Simulation summary

## ($\bar{1}$11) surface of monoclinic HfO$_{2}$, originally clean, then Cl-substituted (O replaced by 2 Cl, 0.8 per nm²), recoil ejection of HfCl from the surface, kick along the outward normal to the group HfCl as a whole with ligands that it shared with its neighbours, which has 6 Hf-O and 1 Cl-Hf bonds to the surface and whose Hf lies 2.45 Å below the highest atom, 1.31 nm² cell at 0 K, one trajectory after a recoil of 19.76 eV, the departing fragment being the kicked atoms with any ligands that hung on them, less any that have broken away
r2SCAN molecular dynamics results
force pulling the departing fragment back (at 13.88 fs): 6.27 eV/Å
force pulling the departing fragment back (at 25.47 fs): 6.02 eV/Å
force pulling the departing fragment back (at 40.42 fs): 5.14 eV/Å
force pulling the departing fragment back (at 56.65 fs): 3.30 eV/Å
force pulling the departing fragment back (at 73.54 fs): 2.88 eV/Å
force pulling the departing fragment back (at 93.47 fs): 1.56 eV/Å